{"compound": "CuNi7Ta16O48", "space_group": "P-1", "system": "(01-1) surface", "method": "r2SCAN+U", "surface energy γ [J/m2]": 1.35}
{"compound": "CuGeAsTe", "space_group": "Pmn21", "system": "(101) face", "method": "r²SCAN", "surface energy γ [J/m2]": 0.45}
{"compound": "Ta3LaO9", "space_group": "P21/m", "system": "(011) face", "method": "r²SCAN", "surface energy γ [J/m2]": 0.66}
{"compound": "Al3Cu7La2", "space_group": "P2/m", "system": "(10-2) face", "method": "r²SCAN", "surface energy γ [J/m2]": 1.39}
{"compound": "Pd6CuSn2", "space_group": "P42/mnm", "system": "(201) surface", "method": "r²SCAN", "surface energy γ [J/m2]": 1.38}
{"compound": "In6Ba8O17", "space_group": "C2/m", "system": "(11-1) face", "method": "r²SCAN", "remark": "perhaps lowered by a distortion", "surface energy γ [J/m2]": 0.70}
{"compound": "Al5Ge", "space_group": "Cmmm", "system": "(101) face", "method": "r²SCAN", "surface energy γ [J/m2]": 0.86}
{"compound": "NiMgGeO4", "space_group": "Imma", "system": "(211) face", "method": "r2SCAN+U", "surface energy γ [J/m2]": 1.86}
{"compound": "RhScSb", "space_group": "Pnma", "system": "(100) face", "method": "r²SCAN", "remark": "perhaps lowered by a distortion", "surface energy γ [J/m2]": 1.10}
{"compound": "W8TiBa7O32", "space_group": "P1", "system": "(-121) face", "method": "r²SCAN", "remark": "may be polar", "surface energy γ [J/m2]": 0.52}
{"compound": "Co3Mn2Si", "space_group": "Cmmm", "system": "(001) face", "method": "r²SCAN", "surface energy γ [J/m2]": 2.41}
{"compound": "SnB2O3F2", "space_group": "P31m", "system": "(10-10) surface", "method": "r²SCAN", "surface energy γ [J/m2]": 0.46}
{"compound": "TaGe", "space_group": "P213", "system": "(111) face", "method": "PBEsol", "surface energy γ [J/m2]": 2.25}
{"compound": "AlZr5Sb3", "space_group": "P63/mcm", "system": "(11-20) face", "method": "r²SCAN", "surface energy γ [J/m2]": 1.43}
{"compound": "Sc6As5Se", "space_group": "C2/m", "system": "(131) face", "method": "r²SCAN", "surface energy γ [J/m2]": 0.70}
{"compound": "TiHf5Sr24O36", "space_group": "P-3", "system": "(10-10) face", "method": "r²SCAN", "surface energy γ [J/m2]": 1.04}